formula & symmetry & method & mean atomic volume [Å^3/atom] \\
\hline
Ta$_{3}$Mn$_{3}$Co$_{3}$AlGa$_{2}$ & Imm2 & r2SCAN & 12.8 \\
Si$_{5}$Ge$_{3}$C$_{2}$ & Cm & PBEsol & 16.3 \\
ZrW$_{2}$MoSe$_{7}$S & Pm & r2SCAN+D3(BJ) & 21.2 \\
LaAu$_{2}$Ag$_{2}$ & I4/mmm & SevenNet-0 (machine-learned potential) & 22.7 \\
Hf$_{4}$Co$_{2}$Ni$_{2}$Si$_{5}$Ge$_{3}$ & Cm & PBEsol & 14.2 \\
δ-Al$_{3}$Ni$_{2}$ & - & EAM (force field) & 15.7 \\
Zr2In & C2/m & r2SCAN & 22.7 \\
Nb$_{2}$WRuO$_{8}$ & Cmmm & PBEsol & 11.2 \\